First-principles data

crystal; system; method; cell parameter a [Å]; unit cell dimension c [Å]; doped-site bond distance d_avg, averaged over the 3 nearest neighbours [Å]; ΔV_atom/V_atom [%]
rutile titanium dioxide; Cl_{O} center, on 1 of 16 sublattice sites; GGA-PBEsol; 4.674; 2.979; 2.369; 4.673